| formula | system | theory | result |
|---|---|---|---|
| second transition state in the aqueous oxidation of the Si-H bond of Si(OH)-H on an edge of a ten-atom cage cut from silicon and capped with H, as on a (100) face (a cluster model of silicon) by H2O2 with HF | 3 further explicit waters, etchant at 1 mol/L, its parts already together, multistep oxidation; at this point: H-O forms, Si-H breaks, O-O breaks and 2 H transfers | B3LYP-D4/C-PCM | internuclear distance of the scissile Si–H bond to the leaving group 1.582 angstrom; magnitude of the imaginary frequency ν‡ 622 cm-1 |
| reactant complex of the gas-phase abstraction SiH(N(CH3)2)3 + Cl → Si(N(CH3)2)3 + HCl | doublet | ωB97X-D3(BJ) | Si–H distance (bond broken in the reaction) 1.47 angstrom; Mayer bond order of the reaction's scissile Si–H bond 1.00; Cl-H bond distance (bond that forms during the reaction) 2.99 angstrom; Mayer bond order (MBO) of the Cl–H bond created during the reaction 0.00 |
| second transition state in the aqueous cleavage of the Si-H bond of Si(SiH3)3-H (a cluster model of silicon) by HF | 6 further explicit waters, etchant at 1 mol/L, associative path; at this point: Si-H breaks and H transfer | B3LYP-D4/C-PCM | internuclear distance of the scissile Si–H bond to the leaving group 1.933 angstrom; magnitude of the imaginary frequency ν‡ 1120 cm-1 |
| the product complex of the gas-phase abstraction SiH3N(CH3)2 + F → SiH2N(CH3)2 + HF | doublet | ωB97X-D3(BJ) | Si–H distance (bond broken in the reaction) 2.69 angstrom; Mayer bond order of the reaction's scissile Si–H bond 0.00; F-H bond distance (bond that forms during the reaction) 0.96 angstrom; Mayer bond order (MBO) of the F–H bond created during the reaction 0.89 |
| first transition state in the aqueous cleavage of the Si-H bond of Si-H at a corner of a ten-atom cage cut from silicon and capped with H, as on a (111) face (a cluster model of silicon) by OH⁻ with N(CH3)4⁺ | 3 further explicit waters, etchant at 1 mol/L, its parts already together, associative path; at this point: Si-O forms | B3LYP-D4/C-PCM | internuclear distance of the scissile Si–H bond to the leaving group 1.486 angstrom; magnitude of the imaginary frequency ν‡ 104 cm-1; forming Si–O bond distance 2.524 angstrom; bond angle between the attacking and departing groups 77 deg |
| transition state for the oxidative addition reaction Pt(CH3)2 + SiHCl3 → PtH(SiCl3)(CH3)2 in the gas phase | singlet path, step 2 of 2 | ωB97X-D3(BJ) | Si–H distance (bond broken in the reaction) 1.75 angstrom; Mayer bond order of the reaction's scissile Si–H bond 0.41; Pt-Si bond distance (bond that forms during the reaction) 2.28 angstrom; Mayer bond order (MBO) of the Pt–Si bond created during the reaction 0.86; Pt-H bond distance (bond that forms during the reaction) 1.67 angstrom; Mayer bond order (MBO) of the Pt–H bond created during the reaction 0.50 |
| transition state of the gas-phase silylation WH2Cp2 + Si2Cl6 → WH(SiCl3)Cp2 + SiHCl3 | singlet path | ωB97X-D3(BJ) | forming Si–H bond length 2.18 angstrom; Mayer's bond order for the nascent silicon-hydrogen bond 0.20 |
| the gas-phase protolysis SiH(CH3)2(N(CH3)2) + H2 → SiH2(CH3)(N(CH3)2) + CH4 | - | ωB97X-D3(BJ) | Si–H internuclear separation for the new bond in the first-listed product 1.49 angstrom; Mayer bond order of the new Si-H bond in the first product 0.95; Hirshfeld partial charge on the Si atom of the first product 0.36 e; length of the new hydrogen–carbon bond in the second reaction product 1.10 angstrom; MBO(H–C) for the new bond in the second product 1.00 |
| second transition state in the aqueous cleavage of the Si-H bond of SiH(CH3)2-H (a cluster model of hydrogen-rich SiC or SiCO) by OH⁻ | 3 further explicit waters, etchant at 1 mol/L, associative path; at this point: Si-H breaks | B3LYP-D4/C-PCM | internuclear distance of the scissile Si–H bond to the leaving group 2.250 angstrom; magnitude of the imaginary frequency ν‡ 206 cm-1 |
| second transition state in the aqueous oxidation of the Si-H bond of SiF3-H by H2O2 with HCl | 3 further explicit waters, etchant at 1 mol/L, its parts already together, multistep oxidation; at this point: Si-O forms, H-O forms, Si-H breaks, O-O breaks and H transfer | B3LYP-D4/C-PCM | internuclear distance of the scissile Si–H bond to the leaving group 1.554 angstrom; magnitude of the imaginary frequency ν‡ 568 cm-1; forming Si–O bond distance 2.911 angstrom; bond angle between the attacking and departing groups 95 deg |
| transition state for gas-phase ligand exchange between SiHCl3 and SiF4 to give SiCl3F and SiHF3 | singlet path | ωB97X-D3(BJ) | breaking silicon–hydrogen bond distance 1.66 angstrom; breaking-bond Si-H MBO 0.47; breaking silicon–fluorine bond distance 1.83 angstrom; breaking-bond Si-F MBO 0.60; forming Si–F bond length 1.83 angstrom; Mayer's bond order for the nascent silicon-fluorine bond 0.60 |